DFT results

compound	space group	case	method	remark	result
Cd1 Fe2 O4	No. 141	V_Fe^0 center, 28-site supercell, all Δμ = 0 relative to the elemental phases	DFT (r2SCAN)	doubtful	formation energy 5.10 eV
Ni1 O4 W1(010) slab	No. 14	9.3 Å thick	PBEsol+DMFT	-	largest lasting moment of a d shell in the paramagnet 1.869 μB; largest instantaneous moment of a d shell 1.911 μB
S1 Sc2(10-10) slab	No. 194	8.9 Å thick	DFT (r2SCAN)	-	work function 2.78 eV
SrNbNO2	I4cm	-	DFT (PBEsol)	-	formation energy -2.39 eV/atom
Al1 Nb2 V3(10-10) slab	No. 194	12.7 Å thick	HISS	-	work function 4.03 eV
B1 La1 N1 Ni1	No. 129	-	DFT (PBEsol)	-	formation energy -1.05 eV/atom
Bi1 S6 Sb2 Sc1	No. 8	-	DFT-LDA	doubtful: it includes the strain energy of another functional's geometry	energy of mixing from BiSbS3 and ScSbS3 in the C2/m structure 9.868 meV/atom
NiAs-type VS	No. 194	-	DFT (PBEsol)	-	density of states within about 0.4 eV of the Fermi level 0.758 states/eV per atom
CmPd3	-	(111) film, about 7 Å thick	DFT-LDA	not the ground state	magnetic moment 1.77 μB/atom
VZn3Ga3	R-3m	-	DFT (PBEsol)	-	formation energy -0.13 eV/atom
Cu1 Fe2 Ti1 Zr2	No. 139	-	PET-OMat-S (machine-learned potential)	-	bulk modulus 132 GPa
BaPtGa3	I4mm	(100) surface, 11.2 Å film	DFT (r2SCAN)	-	work function 3.52 eV
S4 V5	No. 87	Br_S center, sublattice concentration 1/12	r2SCAN-L	-	density of states within about 0.4 eV of the Fermi level 0.681 states/eV per atom
RhTaO4	P2/c	(001) surface, 10.2 Å film	BEEF-vdW	-	electron affinity 5.78 eV
Au1 Ga1 Mg6	-	(100) surface slab, thickness ≈ 7 Å, indexed as {110} in the underlying tetragonal cell, Al substituted for the outermost Mg	DFT (PBEsol)	doubtful	density of states within about 0.2 eV of the Fermi level 0.552 states/eV per atom
Al2 C2 Mo3 Nb1	No. 156	V_C^0 center (next to 6 Mo), 32-atom supercell	DFT-LDA	-	density of states within about 0.4 eV of the Fermi level 0.466 states/eV per atom
Au1 Hf4 Zn3	No. 25	V_Hf^0 center (next to 4 Au, 6 Hf and 3 Zn), 32-site supercell, all Δμ = 0 relative to the elemental phases	DFT (r2SCAN)	-	formation energy 2.49 eV
ZrTaSe2Te2	P-3m1	Nb substituting for Ta, 25% Nb	LDA (VWN)	-	density of states within about 0.4 eV of the Fermi level 0.416 states/eV per atom
Co3 Fe1(100) slab	No. 139	5.2 Å thick	DFT (PBEsol)	-	mean distance to the nearest neighbour 2.432 Å; distance between the film's outermost nuclei 3.468 Å; shortest distance between two atoms 2.421 Å
HfTiFeIr	F-43m	(110) surface, 8.8 Å film	MS-PBEl	doubtful: it includes the strain energy of another functional's geometry	surface energy 2.15 J/m2
InAl3As3Sb	Cm	(010) surface, 4.2 Å film	mBEEF	doubtful: it includes the strain energy of another functional's geometry	surface energy 0.54 J/m2
Ba1 I1 Te1	No. 12	Se_I center, sublattice concentration 1/10	DFT (PBEsol)	doubtful	net spin moment of the cell 0.442 μB; largest spin moment on one atom 0.031 μB
I1 S1 Y1	No. 59	two-dimensional crystal, 2 ML	r2SCAN+D3(BJ)	-	electron affinity 3.76 eV
BeCdSi2P4	Ama2	-	optB86b-vdW	-	density of states within about 0.4 eV of the Fermi level 0.137 states/eV per atom
Br1 Cl3 Cs2 I2 Sn1	No. 42	-	rSCAN	-	electron effective mass 0.47 m_e
Hf2 Se1(0001) slab	No. 194	12.2 Å thick	optB86b-vdW	-	calculated band gap 0.00 eV
Ca1 Si4 Sr1	No. 164	-	DFT-LDA	-	density of states within about 0.2 eV of the Fermi level 0.196 states/eV per atom
Al4 Mo1 Ti1	No. 74	-	DFT (PBEsol)	-	density of states within about 0.4 eV of the Fermi level 0.601 states/eV per atom; spin polarisation near the Fermi level 1.15 %; largest spin moment on one atom 0.075 μB
Hf1 Si1 Ti1	No. 129	-	PET-OMat-S (machine-learned potential)	-	lowest optical phonon at the zone centre (negative if imaginary) 98.39 cm⁻¹
Bi1 Nb1 Ti6	No. 38	Pb_Bi center, sublattice concentration 1/4	TM	-	density of states within about 0.4 eV of the Fermi level 1.232 states/eV per atom
Ge3 La3 Sc2	No. 193	Lu_Sc center, sublattice concentration 1/8	DFT (r2SCAN)	-	lattice constant a 8.731 Å; lattice constant c 6.377 Å; mean distance from the doped site to its 8 nearest neighbours 3.171 Å; change in volume per atom 0.591 %
Al2 Pd2 Zn3(100) slab	No. 12	8.7 Å thick	DFT (r2SCAN)	-	density of states within about 0.2 eV of the Fermi level 0.362 states/eV per atom